Simulation summary

Task: estimate the r2SCAN result for AuPt₃Sb₈ in R3̄, no. 148.
Answer: enthalpy of formation -0.40 eV/atom